| crystal | symmetry | method | computed electronic band gap [eV] |
|---|---|---|---|
| Mg6B14O30S | R3 | DFT-HSE06 | 5.6 |
| BiAsO3 | I4_1md | DFT-HSE06 | 3.7 |
| Pt5SnSi | P4/mmm | DFT-r2SCAN | 0.0 |
| thallium cadmium oxide (Tl2CdO2) | R-3m | DFT-HSE06 | 1.1 |
| yttrium copper scandium oxide (Y2CuScO6) | P-1 | DFT-HSE06 | 2.2 |
| molybdenum oxide (MoO2) | Pnma | DFT-r2SCAN | 0.8 |
| AlSbO3 | R-3 | HSE06+D3 | 3.7 |
| KHf4Nb8C8Se8 | P3m1 | DFT-r2SCAN | 0.0 |